Simulation summary

When tetragonal CsLiZnO₂ (No. 119) is calculated with PET-OMAD-S (machine-learned potential), the atomic volume is 14.8 Å^3/atom.